Task: estimate the r²SCAN with spin–orbit coupling result for HfS2 in P21/m.
Answer: intrinsic charge-carrier density (ni, 900 K) 1.4e+16 per cm³

Q: What does r²SCAN+U and HSE06 give for triclinic Cr1 F6 Si1 in #2?
A: The maximum polar-mode LO frequency ωLO is 902 cm⁻¹.